Simulation summary

According to DFT (r2SCAN), ScHO (space group I4_1md, no. 109) has an E_f of -2.24 eV/atom.
At the r²SCAN+rVV10 level, TlFe3Te3 (space group P2_1/m, no. 11) shows a computed bandgap energy of 0.00 eV.